ScHf2ZrN4 in P2/m, C substituting for N (next to 3 Hf, 1 Sc and 2 Zr), 1 in 16 / HSE06 / density of states N(E) averaged over approximately E_F ± 0.4 eV 0.230 states/eV per atom
Hf1 Mo1 Si2 Zr1 in Cmmm, no. 65 / HSE06 / density of states N(E) averaged over approximately E_F ± 0.4 eV 0.270 states/eV per atom / largest normal-mode wavenumber at the simulation cell's Brillouin-zone center 464.3 cm-1 / mixing enthalpy with respect to P4/mbm Hf2MoSi2 and P4/mbm Zr2MoSi2 -0.565 meV atom⁻¹
Sc5 Si1 Te5 in P-1, no. 2, neutral point defect V_Sc (site 2 of 3), simulation box of 33 atoms / HSE06 / density of states N(E) averaged over approximately E_F ± 0.4 eV 0.086 states/eV per atom
Mo7 N8 Ta1 in Cm, no. 8, neutral point defect V_Mo (site 4 of 5), simulation box of 32 atoms / r2SCAN-L / density of states N(E) averaged over approximately E_F ± 0.4 eV 0.428 states/eV per atom
Al5 Cr2 Hf1 in C2/m, no. 12, point defect Y_Hf, 1-in-4 replacement / PBEsol (remark: doubtful) / density of states N(E) averaged over approximately E_F ± 0.4 eV 0.600 states/eV per atom / spin polarization around the Fermi energy 1.44 % / net spin magnetisation per cell 0.171 Bohr magnetons / maximum atom-resolved spin moment 2.054 Bohr magnetons
TaVW4 in P4/mmm, neutral W vacancy (next to 4 Ta, 1 V and 9 W), 24-atom cell / r²SCAN / density of states N(E) averaged over approximately E_F ± 0.4 eV 0.614 states/eV per atom
Rh1 Sn2 in Fm-3m, no. 225, point defect Bi_Sn, 1-in-16 replacement / r2SCAN+SOC / density of states N(E) averaged over approximately E_F ± 0.4 eV 0.344 states/eV per atom
Mo1 Ni5 in F-43m, no. 216, point defect Re_Mo, 1-in-4 replacement / HISS / density of states N(E) averaged over approximately E_F ± 0.4 eV 0.633 states/eV per atom